Computed values

Compound & Symmetry & Method & Mean atomic volume [Å³ per atom] \\
\hline
Zr4TiZn & Cmmm, #65 & r²SCAN+SOC & 20.6 \\